Calculated properties

We ran LAK ΔSCF on r2SCAN geometries on an O atom (neighbours Zn at 1.90 Å (which has 5 O), In at 2.09 Å (5 O), In at 2.13 Å (6 O), In at 2.25 Å (6 O)) in indium zinc oxide (amorphous, 2 In per 1 Zn) (no defects, quench #6) (remark: not checked against measurements; a learned potential made the glass) and found that its O 1s core-level shift (CLS) from the mean O binding energy in the pristine film is -0.16 eV. We ran DFT (r2SCAN) on B_Si at the (101) twin boundary of MnP-type NiSi (solute swapped for a Si atom 2.6 Å from the plane of the boundary, one per 1.01 nm² of boundary area) (remark: not checked against measurements) and found that its impurity segregation energy with respect to a substitutional lattice site in bulk NiSi (negative if bound) is -0.03 eV. We ran r2SCAN on r2SCAN+rVV10 geometries on N_S-doped HfS2 (P-3m1) at 2.08% site fraction, 6.2×10²⁰ N/cm³ (layered crystal in bulk form, neutral dopant superlattice, r2SCAN+rVV10 cell parameters of the undoped host, SOC excluded) (remark: the same calculation in HSE06 missed its lab check) and found that its calculated band-gap change ΔE_g for jellium hole doping of the pure host to the same carrier concentration is 0.023 eV, its optical effective mass of the undoped host with the same number of holes in a jellium background is 0.851 m₀ and its unscreened Drude plasma frequency of the pure host with equivalent jellium-compensated hole doping is 1.00 eV. We ran optB88-vdW//rev-vdW-DF2 on the reaction SiH2I2* → SiH2I* + I* on Si-terminated NiSi2(111) precovered with 5.2 CH2CHCH2 per nm² (1.15 nm² cell) (remark: the same calculation in rev-vdW-DF2 missed its lab check on clean surfaces' barriers; the layer has a lower arrangement that the search missed; the barrier may be too high, as the path starts above the reactants' lowest state; the surface itself rearranges; the layer rearranges into a higher form than its reference, and a lower one may exist; the search may have missed a lower arrangement of the layer; only an estimate, as no saddle converged) and found that its E_a,app (from the gas-phase reactant) is 1.08 eV.